Simulation summary

Task: estimate the PET-MAD-S 1.6 (machine-learned potential) result for HfZrNb2Si4 (space group Pmmm).
Answer: atomic volume 16.9 Å³ per atom

Task: estimate the DFT-r2SCAN result for PbSnSTe (space group Pmm2) (+1% biaxial strain in the (001) plane).
Answer: atomic volume 31.6 Å³ per atom